Calculated properties

| compound | symmetry | system | method | remark | surface energy [J/m2] |
|---|---|---|---|---|---|
| La8Ga2Ti2O19 | Pm | (110) surface | r2SCAN | - | 0.79 |
| Ga2Ru4NbTi (111) | P4/mmm | - | PBEsol | - | 2.74 |
| CuSi2BAs4 (114) | I-4 | - | r2SCAN | may be polar | 0.90 |
| Zn4Sb2Te3 | P-4m2 | (113) surface | r2SCAN+rVV10 | - | 0.49 |
| RhTaGe (100) | F-43m | - | r2SCAN+rVV10 | may be polar | 2.83 |
| Ta3CsO8 (01-12) | R-3c | - | r2SCAN | - | 0.53 |
| YBiZrO4Cl2 | I4mm | (110) surface | r2SCAN+rVV10 | - | 1.10 |
| PtGaS | P21/c | (101) surface | r2SCAN | - | 0.62 |